Simulation summary

* gas-phase insertion pathway from Nb(CH3)3Cl2 + SiF2 to Nb(SiF2CH3)(CH3)2Cl2: PW6B95-D3(BJ)//ωB97X-D3(BJ) (remark: the same calculation in ωB97M-V missed its lab check on transition metals' reaction enthalpies) enthalpy change of the reaction at 298 K -162.2 kJ mol⁻¹